crystal  case  method  HOMO energy at 0.9 Å [eV]  HOMO energy at 1 Å [eV]  HOMO energy at 1.1 Å [eV]  HOMO energy at 1.2 Å [eV]  HOMO energy at 1.3 Å [eV]  HOMO energy at 1.4 Å [eV]
isolated system of one neutral hafnium atom and one neutral tantalum atom  lowest-energy electronic state found  scalar-relativistic r2SCAN  -4.68  -4.22  -4.00  -3.95  -3.92  -3.41